At the r2SCAN + spin-orbit coupling level, K₃WO₃F₃ [R3, no. 146] shows a spin-splitting energy ΔE (VB) of 0.00 meV, a conduction-band spin splitting of 0.00 meV and a CB spin-splitting coefficient α of 0.06 eV Å.
At the r2SCAN + spin-orbit coupling level, C₃H₄N₉O₃Rb [P1̄, no. 2] shows a spin-splitting energy ΔE (VB) of 0.00 meV, a valence-band linear Rashba/Dresselhaus spin-splitting coefficient of 0.00 eV Å, a conduction-band spin splitting of 0.00 meV and a CB spin-splitting coefficient α of 0.00 eV Å.
At the r2SCAN + spin-orbit coupling level, BaAsS₂ [P2₁/c, no. 14] shows a spin-splitting energy ΔE (VB) of 0.00 meV, a valence-band linear Rashba/Dresselhaus spin-splitting coefficient of 0.00 eV Å, a conduction-band spin splitting of 0.00 meV and a CB spin-splitting coefficient α of 0.00 eV Å.
According to r2SCAN + spin-orbit coupling, Rb2UO2Cl4·2H2O [P-1] has a spin-splitting energy ΔE (VB) of 0.00 meV, a valence-band linear Rashba/Dresselhaus spin-splitting coefficient of 0.00 eV Å, a conduction-band spin splitting of 0.00 meV and a CB spin-splitting coefficient α of 0.00 eV Å.
At the r2SCAN + spin-orbit coupling level, Ba₇Sb₄O [C2/m, no. 12] shows a spin-splitting energy ΔE (VB) of 0.00 meV, a valence-band linear Rashba/Dresselhaus spin-splitting coefficient of 0.00 eV Å, a conduction-band spin splitting of 0.00 meV and a CB spin-splitting coefficient α of 0.00 eV Å.
At the r2SCAN + spin-orbit coupling level, antifluorite K2Se [Fm-3m] shows a spin-splitting energy ΔE (VB) of 0.00 meV, a valence-band linear Rashba/Dresselhaus spin-splitting coefficient of 0.00 eV Å, a conduction-band spin splitting of 0.00 meV and a CB spin-splitting coefficient α of 0.00 eV Å.
At the r2SCAN + spin-orbit coupling level, As₂P [P1, no. 1] shows a spin-splitting energy ΔE (VB) of 18 meV, a valence-band linear Rashba/Dresselhaus spin-splitting coefficient of 0.63 eV Å and a conduction-band spin splitting of 4 meV.
At the r2SCAN + spin-orbit coupling level, C₂₁H₁₄BrClN₂ [P1̄, no. 2] shows a spin-splitting energy ΔE (VB) of 0.00 meV, a valence-band linear Rashba/Dresselhaus spin-splitting coefficient of 0.00 eV Å, a conduction-band spin splitting of 0.00 meV and a CB spin-splitting coefficient α of 0.00 eV Å.
At the r2SCAN + spin-orbit coupling level, SrCaW2O8 [I-4m2] shows a spin-splitting energy ΔE (VB) of 0.00 meV and a conduction-band spin splitting of 0.00 meV.
At the r2SCAN + spin-orbit coupling level, Rb₂CuMgCl₅ [Cmc2₁, no. 36] shows a spin-splitting energy ΔE (VB) of 59 meV, a valence-band linear Rashba/Dresselhaus spin-splitting coefficient of 0.42 eV Å and a conduction-band spin splitting of 0.00 meV.
At the r2SCAN + spin-orbit coupling level, SrAg₂Se₂ [R3̄m, no. 166] shows a spin-splitting energy ΔE (VB) of 0.00 meV, a valence-band linear Rashba/Dresselhaus spin-splitting coefficient of 0.00 eV Å, a conduction-band spin splitting of 0.00 meV and a CB spin-splitting coefficient α of 0.00 eV Å.
According to r2SCAN + spin-orbit coupling, C14H14BrN [P-1] has a spin-splitting energy ΔE (VB) of 0.00 meV, a valence-band linear Rashba/Dresselhaus spin-splitting coefficient of 0.00 eV Å, a conduction-band spin splitting of 0.00 meV and a CB spin-splitting coefficient α of 0.00 eV Å.
According to r2SCAN + spin-orbit coupling, Rb3AuBr6 [Immm] has a spin-splitting energy ΔE (VB) of 0.00 meV, a valence-band linear Rashba/Dresselhaus spin-splitting coefficient of 0.00 eV Å, a conduction-band spin splitting of 0.00 meV and a CB spin-splitting coefficient α of 0.00 eV Å.
According to r2SCAN + spin-orbit coupling, (NO₂)BF₄ [P2₁/c, no. 14] has a spin-splitting energy ΔE (VB) of 0.00 meV, a valence-band linear Rashba/Dresselhaus spin-splitting coefficient of 0.00 eV Å, a conduction-band spin splitting of 0.00 meV and a CB spin-splitting coefficient α of 0.00 eV Å.
According to r2SCAN + spin-orbit coupling, Na2UO4 [Pbam] has a spin-splitting energy ΔE (VB) of 0.00 meV, a valence-band linear Rashba/Dresselhaus spin-splitting coefficient of 0.00 eV Å, a conduction-band spin splitting of 0.00 meV and a CB spin-splitting coefficient α of 0.00 eV Å.
At the r2SCAN + spin-orbit coupling level, gallium(III) arsenate [Cmcm, no. 63] shows a spin-splitting energy ΔE (VB) of 0.00 meV, a valence-band linear Rashba/Dresselhaus spin-splitting coefficient of 0.00 eV Å, a conduction-band spin splitting of 0.00 meV and a CB spin-splitting coefficient α of 0.00 eV Å.